Simulation summary

Within vdW-DF3-opt2, Y3Sc3RhPbSi (P-6) (-2.4% (0001) biaxial strain) is found to have an energy relative to the unstrained cell of 9.015 meV/atom and a mean in-plane stress, positive in tension of -2.436 GPa.